Q: What does r2SCAN meta-GGA give for LaNi2Sn2 (I4/mmm, No. 139)?
A: The minimum Ni–Sn interatomic distance is 2.51 Å and the minimum La–Ni interatomic distance is 3.43 Å.

Task: estimate the r2SCAN+rVV10 result for LiIn2S3I (Cm, No. 8).
Answer: calculated E_gap 1.7 eV

Task: estimate the r2SCAN meta-GGA result for Sc2MnFeSi2C (Cm, No. 8).
Answer: density of states at the Fermi level 0.39 per eV per atom

Task: estimate the r2SCAN meta-GGA result for Mg2Pd8Si (Immm, No. 71).
Answer: absorption cross section per particle volume (C_abs/V) for a small sphere immersed in water, 400 to 700 nm 20 μm²/μm³ and absorption cross section per particle volume (C_abs/V) for a small sphere immersed in water, 700 to 1350 nm 4.9 μm²/μm³

Q: What does r2SCAN meta-GGA give for the 119Sn Mössbauer spectrum of AgAu2Sn4 (C2/m, No. 12)?
A: The ⟨δ⟩ relative to CaSnO3 or SnO2 is 2.41 mm/s.

Q: What does r2SCAN meta-GGA give for La3Zn4Ge2 (C2/m, No. 12)?
A: The calculated E_gap is 0.0 eV.

Q: What does r2SCAN meta-GGA give for Ca2PdScO6 (P2_1/c, No. 14)?
A: The bare plasma frequency ω_pl is 1.04 eV, the √⟨v_F²⟩ is 0.98 ×10⁵ m/s, the figure of merit ρ_0λ is 51.2 ×10⁻¹⁶ Ω m², the smallest principal plasma frequency is 0.93 eV, the largest intraband plasma frequency is 1.14 eV and the resistivity × MFP along the best axis is 44.7 ×10⁻¹⁶ Ω m².

Task: estimate the r2SCAN meta-GGA result for Y3Zn8In (R3m, No. 160).
Answer: density of states at the Fermi level 0.51 per eV per atom

Q: What does r2SCAN meta-GGA give for V6MnFe5 (Immm, No. 71) (remark: metallic, and in good metals electrons carry most of the heat)?
A: The B/G is 1.15, the compressional wave velocity is 5.93 km s⁻¹, the S-wave velocity V_S is 3.76 km s⁻¹, the mean sound speed is 4.14 km s⁻¹, the θ_D is 526 K and the κ_L,min is 1.4 W/m-K.

Task: estimate the r2SCAN meta-GGA result for IrCuGaAl (Cmme, No. 67).
Answer: L* (CIELAB colour) 76, CIE a* 3, yellowness (b*) 2 and metric chroma C*_ab 4

Task: estimate the r2SCAN+rVV10 result for CsK2Pt3P2 (R-3m, No. 166).
Answer: Cs 5p orbital occupancy per atom 5.9, normalized first moment of the occupied Cs 5p projected density of states about E_F -9.48 eV, K 3p orbital occupancy per atom 6.0, normalized first moment of the occupied K 3p projected density of states about E_F -14.45 eV, Pt 5d orbital occupancy per atom 9.0 and normalized first moment of the occupied Pt 5d projected density of states about E_F -3.04 eV

Task: estimate the r2SCAN meta-GGA result for BaRh2Sn2 (I4/mmm, No. 139).
Answer: interband ε_2 at 0.5 eV 27, interband ε_2 at 0.75 eV 29, interband ε_2 at 1 eV 23, interband ε_2 at 1.25 eV 22, interband ε_2 at 1.5 eV 21 and interband ε_2 at 2 eV 19

Q: What does r2SCAN meta-GGA give for EuNi9In2 (P4/mbm, No. 127)?
A: The formation energy is -0.1 eV atom⁻¹.

Q: What does r2SCAN meta-GGA give for Ca2PtZn2 (C2/m)?
A: The L* (CIELAB colour) is 79, the CIE a* is -1, the yellowness (b*) is 1 and the metric chroma C*_ab is 1.

Task: estimate the r2SCAN meta-GGA result for TmCd3 (Cmcm, No. 63).
Answer: product of resistivity and electron mean free path along the least favourable axis 22.4 ×10⁻¹⁶ Ω m²

Task: estimate the r2SCAN meta-GGA result for TlBi(CO3)2 (C2/c, No. 15).
Answer: Tl 6s orbital occupancy per atom 2.0, DOS-weighted average of E − E_VBM over occupied Tl 6s states -2.45 eV, Tl 6p orbital occupancy per atom 0.4, DOS-weighted average of E − E_VBM over occupied Tl 6p states -3.31 eV, Bi 6s orbital occupancy per atom 1.9 and DOS-weighted average of E − E_VBM over occupied Bi 6s states -8.35 eV

Q: What does r2SCAN+U give for K3Mn2O8 (R-3m, No. 166)?
A: The ε_1 at 633 nm is 6.5 and the ε_2 at 633 nm is 0.26.

Q: What does r2SCAN meta-GGA give for Ca3AuZn2 (P4/mmm)?
A: The calculated E_g (with SOC) is 0.00 eV.

Task: estimate the r2SCAN+U+rVV10 result for KAgMoCl6 (P-31c).
Answer: hole effective mass m_h* in the (001) plane 3.8 m0 and hole eff. mass (c direction) 11 m0

Q: What does HSE06 hybrid DFT give for Ag5F7 (P-1)?
A: The calculated E_gap is 0.8 eV.

Q: What does r2SCAN meta-GGA give for La3Zn2 (P4/mmm, No. 123)?
A: The atomic volume is 29 Å^3/atom.

Q: What does r2SCAN shifted to the HSE06 gap give for RbSi3BO8 (C2, No. 5)?
A: The long-wavelength refractive index is 1.55, the ion-clamped dielectric constant is 2.41, the index of refraction n for 589 nm light is 1.56, the birefringence Δn at long wavelengths is 0.007, the refractive-index anisotropy at 589 nm is 0.007 and the V_d is 91.

Task: estimate the r2SCAN+rVV10 result for K2Na2ZnAs2 (R-3m).
Answer: average QTAIM atomic volume of K 24.4 Å³, average QTAIM atomic volume of Na 12.8 Å³, average QTAIM atomic volume of Zn 33.8 Å³ and average QTAIM atomic volume of As 54.3 Å³

Task: estimate the r2SCAN meta-GGA result for Sr2Cu2Al (C2/c).
Answer: Sr 4d PDOS at E_F (states/eV/Sr atom) 0.59, Cu 3d PDOS at E_F (states/eV/Cu atom) 0.11 and Al 3p PDOS at E_F (states/eV/Al atom) 1.00

Task: estimate the r2SCAN meta-GGA result for SrMgGe (P4/nmm, No. 129).
Answer: formation energy -0.6 eV atom⁻¹

Task: estimate the r2SCAN meta-GGA result for niobium dioxyfluoride (Cc, No. 9).
Answer: 11 component of the elastic stiffness tensor in Voigt notation 55.0 GPa, 12 component of the elastic stiffness tensor in Voigt notation -32.9 GPa, 13 component of the elastic stiffness tensor in Voigt notation 4.2 GPa, 22 component of the elastic stiffness tensor in Voigt notation 78.7 GPa, 23 component of the elastic stiffness tensor in Voigt notation 28.9 GPa and 33 component of the elastic stiffness tensor in Voigt notation 131 GPa

Q: What does r2SCAN meta-GGA give for Tl4Pa3NpO12 (Im-3m, No. 229)?
A: The magnetization M is 0.0 μB per atom.

Q: What does r2SCAN meta-GGA give for La5Pd6 (Cmmm, No. 65)?
A: The product of resistivity and electron mean free path along the least favourable axis is 24.8 ×10⁻¹⁶ Ω m².

Task: estimate the r2SCAN meta-GGA result for La2CuSnO6 (P21/m).
Answer: 46 component of the elastic stiffness tensor in Voigt notation -4.4 GPa

Task: estimate the r2SCAN meta-GGA result for La2Ir4AlSn3 (P-4m2, No. 115).
Answer: La 5d orbital occupancy per atom 2.0, normalized first moment of the occupied La 5d projected density of states about E_F -2.59 eV, La 4f orbital occupancy per atom 0.2, normalized first moment of the occupied La 4f projected density of states about E_F -1.78 eV, Ir 5d orbital occupancy per atom 8.2 and normalized first moment of the occupied Ir 5d projected density of states about E_F -2.61 eV

Task: estimate the r2SCAN meta-GGA result for HfZr2Ni4Si4 (Immm, No. 71).
Answer: L* (CIELAB colour) 75, CIE a* 1, yellowness (b*) 2 and metric chroma C*_ab 2

Task: estimate the r2SCAN meta-GGA result for LaRhBi (Pnma).
Answer: formation energy -0.9 eV atom⁻¹